{"formula": "Si", "case": "Co in an interstitial position, charge state +1, 2 unpaired electrons, free-carrier scattering neglected, defect concentration 1 × 10²⁰ cm⁻³", "xc": "PBEsol (partly with r2SCAN force constants) + T-matrix and Boltzmann transport", "remark": "the same calculation in r2SCAN missed its lab check on dopants that give free carriers; leaves out scattering by the defect's spin or reorientation; sensitive to a small gap between the defect's levels", "lattice thermal conductivity (T = 300 K, boundary mean free path Λb = 20 nm) [W m⁻¹ K⁻¹]": 12.0, "lattice thermal conductivity (T = 300 K, boundary mean free path Λb = 100 nm) [W m⁻¹ K⁻¹]": 22.4, "lattice thermal conductivity (T = 300 K, boundary mean free path Λb = 1000 nm) [W m⁻¹ K⁻¹]": 36.2}
{"formula": "tetragonal PbTiO3(001) film (space group P4mm) between two short-circuited SrO-terminated SrRuO3(001) electrodes", "case": "17 cation planes thick, ending in TiO2, cubic perovskite SrRuO3 strained to fit the film, abrupt single-domain model, with Nb in place of all the outermost cations at its top interface, polarized away from the top interface, at the interface that the polarization points toward", "xc": "r2SCAN+rVV10", "remark": "not checked against measurements", "areal number density of film Ti to electrode Sr contacts [per nm²]": 26.6, "shortest Ti(film)–Sr(electrode) distance [Å]": 3.44, "⟨d⟩ of Ti(film)–Sr(electrode) contacts [Å]": 3.44, "areal number density of film Pb to electrode Sr contacts [per nm²]": 6.6, "shortest Pb(film)–Sr(electrode) distance [Å]": 3.99, "⟨d⟩ of Pb(film)–Sr(electrode) contacts [Å]": 3.99}
{"formula": "H/Ge(111) at a coverage of one H on every top-layer Ge atom", "case": "etch step (*Ge)SiH2F → *GeF + SiH2(g) (SiH2 leaving), supercell cross-section 1.25 nm²", "xc": "r2SCAN+rVV10", "remark": "other bonds change too; the saddle covers only part of the step", "zero point correction to the reaction barrier [eV]": -0.08}
{"formula": "gallium zinc oxide (amorphous, 1 Ga per 2 Zn)", "case": "Zn atom (neighbours O at 1.90, 1.95, 2.01 and 2.11 Å; nearest metal Zn at 3.18 Å; 3.47 Å from the defect) at interstitial H (charge +1; as a hydroxyl; nearest metals Ga at 2.5 Å, Zn at 2.5 Å, Zn at 2.8 Å, Ga at 3.0 Å and Zn at 3.3 Å)", "xc": "LAK on r2SCAN geometries", "remark": "such values missed their lab check; a learned potential made the glass; includes a lasting rearrangement of the glass", "⁶⁷Zn NMR quadrupolar coupling parameter C_Q [MHz]": -21.7, "asymmetry ηQ of the quadrupole coupling tensor": 0.67}
{"formula": "bare Ti(0001) substrate", "case": "ordered monolayer of the amine C6H7N (R-NH2 → RNH2*, R = phenyl)", "xc": "BEEF-vdW on rev-vdW-DF2 geometries", "remark": "not checked against measurements; r2SCAN+rVV10's magnetism here may be an artefact; a small difference, which magnifies errors; at one density or more, not every molecule is bonded to the surface; at one density or more, a ring has leant over, and binds through its carbons; at one density or more, without spin, though the layer may be magnetic", "reaction energy per additional molecule as coverage goes from 3.37 to 3.85 nm⁻² (negative if favourable) [eV]": -0.5, "reaction energy per additional molecule as coverage goes from 3.85 to 4.49 nm⁻² (negative if favourable) [eV]": -0.5}
{"formula": "amorphous TiSi2O6", "case": "reaction Si-O + NH3 → Si-NH2 + H-O of one molecule with one Si-O bond, at one 1.6 Å bond picked as typical, with the attacked Si bonded to 4 O, and the leaving O to 1 Si and 2 Ti at angles of 100° and 151° to the bond", "xc": "PBE0-D3(BJ) on r2SCAN+rVV10 geometries", "remark": "not checked against measurements; a learned potential made the glass; other bonds change too; the search is unsure in glasses with a metal; includes a lasting rearrangement of the glass", "energy of the pre-reaction complex relative to the gas-phase molecule and the bare glass [eV]": -0.35}
{"formula": "zinc blende AlN with In on 4.17% of the cation sites and Gd on 4.17% of the cation sites", "case": "stress-free, one quasi-random Al44In2Gd2N48 cell", "xc": "HSE06 on r2SCAN+rVV10 geometries", "remark": "this method missed its lab check; 4f levels left out", "computed energy band gap (counting any defect levels) [eV]": 4.27}
{"formula": "gas-phase dissociation Zr(NHtBu)(OMe)3⁻ → Zr(NHtBu)(OMe)2⁻ + OCH3", "xc": "ωB97M-V//ωB97X-D3(BJ)", "remark": "not checked against measurements; the ion is at best metastable", "energy change on dissociation at 0 K [eV]": 4.12}
{"formula": "gaseous Ga(NH2)(NHtBu)2⁺", "case": "doublet, cation of: amidobis(tert-butylamido)gallium", "xc": "ωB97X-D3(BJ)", "lowest Hirshfeld spin population on one tert-butylamido ligand": 0.01, "highest Hirshfeld spin population on one tert-butylamido ligand": 0.96}
{"formula": "amorphous Ga2O3 (a-Ga2O3)", "case": "Ga atom (bonded to 4 O at 1.84 to 1.86 Å) (the lower in coupling of 2 such), undefected host, quenched structure no. 8", "xc": "r2SCAN with semicore states", "remark": "such values missed their lab check; a learned potential made the glass", "⁷¹Ga NMR quadrupolar coupling parameter C_Q [MHz]": -23.3}
{"formula": "diamond (C)", "case": "substitutional Ti atom, charge state -1, 1 unpaired electron", "xc": "r2SCAN + T-matrix", "remark": "not checked against measurements; leaves out scattering by the defect's spin or reorientation; rough, as its electronic state depends on the k-points", "lowest phonon scattering resonance frequency (sharp or broad) from phase-shift analysis [THz]": 5.2}
{"formula": "adsorbed NO on Si/Ti-terminated Ti5Si3(0001)", "xc": "detailed balance with unit sticking on rev-vdW-DF2", "remark": "this method missed its lab check on binding energies; the program warned about an electronic state", "log10(kd/s⁻¹) for desorption at 200 °C": -33.2, "log10(kd/s⁻¹) for desorption at 300 °C": -24.5, "log10(kd/s⁻¹) for desorption at 400 °C": -18.4}